Calculations on a surface In atom (bonded to 5 O; 1.5 Å below the adsorbate-free surface's top heavy atom) beside the adsorbed product of the step O-ZnEt* + H2O → O-Zn(OH)* + C2H6 (earlier: ZnEt2 binds at O-H and loses Et as C2H6) on hydroxylated cubic bixbyite In2O3(111) (3.4 bridging OH/nm²) (coverage 0.56 per nm²) with HSE06 ΔSCF on r²SCAN+rVV10 geometries (remark: its lab check passed, but had no case like this; the product may have lower forms) yield an In 3d5/2 CLS relative to the substrate component of 0.57 eV.